tetragonal GeO2, Al_{Ge} center, in the q = -1 charge state | r2SCAN | interatomic separation r(Al-O) for the 4 O atoms closest to Al: 1.89 angstrom | Al–O bond-stretching stiffness for each of the 4 O atoms closest to Al: 5.3 eV/Å² | aluminum–oxygen separation for the 5th to 6th closest neighbouring oxygen atoms: 1.92 angstrom | Al–O stretching force constant for the 5th to 6th nearest O atoms: 3.2 eV/Å²
α-Ga2O3 [R-3c], Al on Ga's site, neutral | HSE06 | interatomic separation r(Al-O) for the 3 O atoms closest to Al: 1.88 angstrom | Al–O bond-stretching stiffness for each of the 3 O atoms closest to Al: 4.6 eV/Å² | aluminum–oxygen separation for the 4th to 6th closest neighbouring oxygen atoms: 1.99 angstrom | Al–O stretching force constant for the 4th to 6th nearest O atoms: 0.8 eV/Å²
bixbyite In2O3, Al_{In} center, neutral defect on the S6 indium site | r2SCAN | interatomic separation r(Al-O) for the 6 O atoms closest to Al: 1.99 angstrom | Al–O bond-stretching stiffness for each of the 6 O atoms closest to Al: 1.0 eV/Å²
α-Al2O3 [R-3c] | HSE06 | interatomic separation r(Al-O) for the 3 O atoms closest to Al: 1.85 angstrom | Al–O bond-stretching stiffness for each of the 3 O atoms closest to Al: 6.4 eV/Å² | aluminum–oxygen separation for the 4th to 6th closest neighbouring oxygen atoms: 1.97 angstrom | Al–O stretching force constant for the 4th to 6th nearest O atoms: 1.4 eV/Å²